DFT results

crystal & space group & functional & cell volume per atom [Å^3/atom] \\
\hline
LiTi$_3$N$_4$ & #65 & r²SCAN & 9.3 \\